Calculated properties

| formula | space group | theory | ε2 at 0.5 eV excluding the intraband (Drude) term | ε2 at 0.75 eV excluding the intraband (Drude) term | ε2 at 1 eV excluding the intraband (Drude) term | ε2 at 1.25 eV excluding the intraband (Drude) term | ε2 at 1.5 eV excluding the intraband (Drude) term | ε2 at 2 eV excluding the intraband (Drude) term |
|---|---|---|---|---|---|---|---|---|
| Ti5Bi | P-62m | r2SCAN meta-GGA | 48 | 38 | 45 | 34 | 28 | 24 |